{"formula": "NiS2O6F2", "sg": "P-3", "xc": "r²SCAN+U+rVV10", "B0 [GPa]": 26}
{"formula": "Os3IrSi4", "sg": "R3", "xc": "r²SCAN", "remark": "the magnetic order is undecided", "maximum local magnetic moment [Bohr magnetons]": 0.20, "saturation magnetisation μ_0M_s [T]": 0.09, "Fermi-level spin polarization magnitude [%]": 32, "E(lowest non-FM order) − E(FM) [meV per magnetic atom]": 3}
{"formula": "Sn3As3P", "sg": "I2_13", "case": "temperature: 900, bands: hse06, carriers: holes, doping: 19", "xc": "strained cells' stresses (r²SCAN)", "input longitudinal modulus for the AMSET calculation [GPa]": 79}
{"formula": "BiInSe2(103) surface", "sg": "P4/mmm", "xc": "r²SCAN+rVV10", "surface formation energy [J m⁻²]": 0.33}